- stishovite (silicon dioxide), (100)-oriented surface, 14.7 Å film: GGA-PBEsol mean nearest-neighbour distance 1.748 Å, z_max − z_min of the slab's atomic positions 14.39 Å, shortest nearest-neighbor distance 1.692 Å
- (100)-oriented tetragonal LaCu2Ge2 surface [I4/mmm], 6.4 Å film: GGA-PBE mean nearest-neighbour distance 2.589 Å, z_max − z_min of the slab's atomic positions 4.576 Å, shortest nearest-neighbor distance 2.428 Å
- (0001)-oriented hexagonal Fe3Sn surface [P63/mmc], 6.4 Å film: GGA-PBEsol mean nearest-neighbour distance 2.487 Å, z_max − z_min of the slab's atomic positions 4.831 Å, shortest nearest-neighbor distance 2.390 Å
- (010)-oriented monoclinic TaNbC2 surface [C2/m], 14.2 Å film: GGA-PBE mean nearest-neighbour distance 2.186 Å, z_max − z_min of the slab's atomic positions 12.69 Å, shortest nearest-neighbor distance 2.085 Å
- (0001)-oriented C40 chromium disilicide surface [P6222], 8.5 Å film: GGA-PBE (remark: doubtful) mean nearest-neighbour distance 2.395 Å, z_max − z_min of the slab's atomic positions 6.466 Å, shortest nearest-neighbor distance 2.338 Å
- (11-20)-oriented CuPt-ordered InAlP2 surface, 6.0 Å film: GGA-PBEsol mean nearest-neighbour distance 2.389 Å, z_max − z_min of the slab's atomic positions 4.611 Å, shortest nearest-neighbor distance 2.332 Å
- rhombohedral Sb2SeTe2 [R-3m], 2D sheet, 3 layers: PBE+D3(BJ) mean nearest-neighbour distance 2.953 Å, thickness between the outermost atoms 26.76 Å, average spacing between adjacent layers 9.760 Å
- (010)-oriented orthorhombic In2GaP2As surface [Imm2], 6.1 Å film: GGA-PBEsol mean nearest-neighbour distance 2.451 Å, z_max − z_min of the slab's atomic positions 4.358 Å, shortest nearest-neighbor distance 2.394 Å
- (11-20)-oriented hexagonal Nb2MoCN2 surface [P-6m2], 5.9 Å film: GGA-PBE mean nearest-neighbour distance 2.096 Å, z_max − z_min of the slab's atomic positions 4.337 Å, shortest nearest-neighbor distance 2.005 Å
- (110)-oriented cubic Cs2MoTlF6 surface [Fm-3m], 13.5 Å film: r²SCAN mean nearest-neighbour distance 2.288 Å, z_max − z_min of the slab's atomic positions 12.06 Å, shortest nearest-neighbor distance 2.018 Å
- (100)-oriented MnP-type zirconium monotelluride surface [Pnma], 11.1 Å film: GGA-PBE mean nearest-neighbour distance 2.918 Å, z_max − z_min of the slab's atomic positions 10.61 Å, shortest nearest-neighbor distance 2.865 Å
- (0001)-oriented C40 tantalum disilicide surface [P6222], 10.9 Å film: GGA-PBEsol mean nearest-neighbour distance 2.575 Å, z_max − z_min of the slab's atomic positions 8.923 Å, shortest nearest-neighbor distance 2.525 Å